Simulation summary

MgSnGe2O6 (R3)
functional: DFT (r2SCAN)
conduction-band effective mass: 0.35 m_e